Compound	Space group	Method	Electronic density of states near the Fermi level (within about 0.4 eV) [states/eV per atom]
WTi3Se5TeS2	P3m1	r2SCAN+rVV10	0.293